First-principles data

LaIr4Ge6 [I-42m], (001) surface, 8.9 Å film
functional: r²SCAN
work function Φ: 4.75 eV

ilmenite-type ZnTiO3 [R-3], Ge substituting for Ti, 1 in 8
functional: HSE06
substitution energy E_sub: 4.76 eV

α-GaN, substitutional titanium on the gallium site, 1 in 24
functional: r²SCAN
remark: doubtful: the k-mesh, or the interpolation on it, may be too coarse
net spin magnetic moment per cell: 0.926 μB
largest local spin magnetic moment μ_spin: 0.649 μB

Cu7Pt3Co2 [Cmmm, #65]
functional: r²SCAN+rVV10
remark: doubtful: it includes the strain energy of another functional's geometry
Co5Cu7–Pt5Cu7 mixing energy (Cmmm endmembers as reference): -48.25 meV/atom

Cu2AgI4 [P-42m, #111], substitutional cadmium on the copper site, 1 in 8
functional: r²SCAN
substitution energy E_sub: -1.44 eV

AuCu3Ni2Pt6Co4 [P1, #1]
functional: r²SCAN
magnetic moment: 0.67 μB per atom

Bi9La2Ca [P4/mmm, #123], neutral bismuth self-interstitial, 24-atom cell
functional: PBEsol
remark: doubtful
density of states within about 0.4 eV of the Fermi energy: 0.462 states/eV per atom

AuAg2In [I4/mmm], (100) surface, 6.1 Å film
functional: PBEsol
density of states within about 0.2 eV of the Fermi energy: 0.339 states/eV per atom

Mg2FeGa3 [P63/mmc]
functional: HSE06
density of states within about 0.4 eV of the Fermi energy: 0.245 states/eV per atom
near-EF spin polarization: -6.98 %
largest local spin magnetic moment μ_spin: 2.602 μB

AlCo2Ta2Sb (110) [I-42d, #122], 8.2 Å film
functional: r²SCAN+rVV10
remark: doubtful: it includes the strain energy of another functional's geometry
surface energy: 2.74 J/m²

ScSrP, (100) surface slab, about 10 Å thick (on the ordered crystal's own axes), with Sn for the outermost Sc
functional: EV93
density of states within about 0.2 eV of the Fermi energy: 0.813 states/eV per atom

Ru2YbSi2 [I4/mmm, #139], neutral vacancy on the ytterbium sublattice, 25-atom cell
functional: r²SCAN
average nearest-neighbor outward relaxation at the defect site: -0.002 Å
displacement d_max of the most displaced host atom: 0.012 Å